First-principles data

Formula & Symmetry & System & Functional & Result \\
\hline
w-AlN & - & Zr_{Al}–Mg_{Al} complex, charge -1, spin 1/2, about Cs symmetry, nucleus: Al with 4 N at 1.84 to 1.90 Å, 3.25 Å from the atom with the most spin, mean of 2 alike & HSE06 hybrid DFT & quadrupole coupling constant C_Q(²⁷Al) 2.89 MHz; EFG asymmetry parameter η 0.88; net spin within the atom's Voronoi cell 0.007 electrons; site-projected net spin of s character (PAW sphere) 0.002 electrons; p contribution to the site's PAW-sphere spin magnetisation 0.002 electrons; d-projected spin magnetization within the atom's PAW sphere 0.001 electrons \\
alpha-Al2O3 & R-3c, No. 167 & Nb_{Al} center, charge -1, spin 3/2, about C3 symmetry, nucleus: Al with 6 O at 1.84 to 2.01 Å, 3.52 Å from the atom with the most spin, mean of 3 alike & r2SCAN on HSE06 geometries & quadrupole coupling constant C_Q(²⁷Al) -6.89 MHz; net spin within the atom's Voronoi cell 0.005 electrons \\